DFT results

Q: What does PBEsol give for a neutral Vac_{Pt} center (next to 8 Pt and 4 Ru) in tetragonal PdPt6Ru [P4/mmm, no. 123] (32-atom supercell, referenced to the pure elements)?
A: The formation enthalpy is 0.95 eV.

Q: What does PBEsol give for a neutral Pd_{i} center in tetragonal PdPt3Zr2Si4 [P-4m2, no. 115] (40-atom supercell, referenced to the pure elements)?
A: The formation enthalpy is 2.04 eV.

Q: What does r²SCAN+D3(BJ)-ATM give for a neutral O_{i} center in monoclinic Cu3Au2Pt [C2/m, no. 12] (36-atom supercell, referenced to the pure elements) (remark: doubtful: it includes the strain energy of another functional's geometry)?
A: The formation enthalpy is 0.74 eV.

Task: estimate the PBEsol result for a neutral Vac_{Ge} center (site 4 of 7) in monoclinic SnGe7Se3Te5 [Pm, no. 6] (32-atom supercell, referenced to the pure elements).
Answer: formation enthalpy 0.45 eV